{"compound": "trigonal Al₆AsP₃Sb₂", "space_group": "P3m1", "method": "HSE06", "lattice parameter a [Å]": 4.042, "lattice parameter c [Å]": 20.02}
{"compound": "cubic F₆SnSr(001) slab", "space_group": "Fm3̄m", "system": "thickness t = 8.7 Å", "method": "HSE06", "electron affinity [eV]": 3.18}